[HSE] Al3GaGeO8 (No. 8) (remark: doubtful: it includes the strain energy of another functional's geometry): ΔE_mix vs. C2/m Ga4GeO8 and C2/m Al4GeO8 = 9.374 meV per atom